Calculated properties

Calculations on CH$_3$CH$_2$I* dissociation to CH$_2$CH$_2$I* and H* on the Mo(110) surface at a Cp precoverage of 2.3 nm⁻² (slab area 1.75 × 10⁻¹⁴ cm² per cell) with harmonic transition-state theory on optB88-vdW//rev-vdW-DF2 (remark: the same calculation in rev-vdW-DF2 missed its lab check on clean surfaces' barriers; any barrier to entering the layer is left out; the saddle is mainly another motion than the bond's breaking; further bonds break past the saddle) yield a log10(s$_r$) at 300 °C, with s$_r$ the reactive sticking coefficient without blocking by the layer of 0.0.

Calculations on the reaction AlH3(N(CH3)3)* → AlH3* + N(CH3)3* on Ru(0001) precovered with 3.1 Me-amd per nm² (1.59 nm² cell, Me-amd: N,N'-dimethylacetamidinate) with harmonic transition-state theory on RPBE//rev-vdW-DF2 (remark: the barrier may be too high, as the path starts above the reactants' lowest state; may be too fast, as any rise to the separated fragments isn't counted) yield a log10(s$_r$) at 300 °C, with s$_r$ the reactive sticking coefficient without blocking by the layer of -15.4.